1. O3-sodium cobalt oxide, +0.5% biaxial strain in the (0001) plane: r²SCAN average volume per atom 9.3 Å^3/atom
2. B<sub>2</sub>NP (space group No. 156), +0.8% uniaxial strain along [1-100]: GFN1-xTB (tight binding) strain energy per atom 0.715 meV/atom, uniaxial stress (tension positive) 3.142 GPa